Calculated properties

Crystal	System	Method	Remark	Integrated spin density summed over all Hf sites [electrons]	Integrated spin density summed over all In sites [electrons]	Integrated spin density summed over all O sites [electrons]
monoclinic HfO2	In substitutional on Hf (In_Hf), charge 0, spin 1/2, about C1 symmetry	DFT-HSE06	a lower, rearranged state exists	-0.03	0.00	1.03